First-principles data

formula; symmetry; method; remark; energy relative to the composition-weighted average of GaAlSSe2 and GaAlSTe2 in their Cc forms [meV/atom]
AlGaSTeSe; P1, no. 1; B3LYP; doubtful: it includes the strain energy of another functional's geometry; 8.971